First-principles data

Crystal  Space group  Case  Method  Remark  Result
trinickel silicide (Ni$_3$Si)  Pm$\bar{3}$m  Cr atom occupying a Si lattice site (Cr$_{Si}$)  RPBE on r2SCAN geometries  not checked against measurements  solution energy (against bulk Cr and bulk Si) 2.00 eV
reaction Ir(C2H4)2(acac)* → Ir(CH3C(O)CC(CH3)O)(C2H4)2* + H* on Ir(111) precovered with 2.5 acac per nm²  -  1.61 nm² cell, acac: acetylacetonate  optB88-vdW//rev-vdW-DF2  the same calculation in rev-vdW-DF2 missed its lab check on clean surfaces' barriers; the barrier may be far too high, as the path may not begin at the reactant's lowest pose; any barrier to entering the layer is left out  energy of the transition state relative to the gas-phase reactant 0.28 eV